Within SG4, ordered Ba1.5Sr1.5Mg (Immm) (remark: doubtful: it includes the strain energy of another functional's geometry) is found to have a formation energy of -0.02 eV per atom.
In experiments on Ni3Fe (Pm-3m), the ordered moment is 2.97 μB (Cu3Au type, for Fe, ordered, neutron diffraction). Within MS1, L12 Ni3Fe is found to have a density of states within about 0.4 eV of the Fermi level of 0.650 states/eV per atom, a spin polarisation near the Fermi level of -61.65 % and a largest spin moment on one atom of 3.088 μB.